Calculated properties

the reaction CH3C(C)C(CH3)O* + O* → CH3C(C)C(CH2)O* + OH* on Ru(0001) by harmonic transition-state theory on rev-vdW-DF2 (remark: this method missed its lab check on barriers; the barrier may be too low, as DFT didn't follow the whole path) => log10 of the site-normalized forward rate constant in s⁻¹ at unit coverages, 200 °C -0.1, log10 of the site-normalized forward rate constant in s⁻¹ at unit coverages, 300 °C 2.1, log10 of the site-normalized forward rate constant in s⁻¹ at unit coverages, 400 °C 3.5, lg(k_rev/s⁻¹) at 300 °C, site-normalised, unit coverages 6.4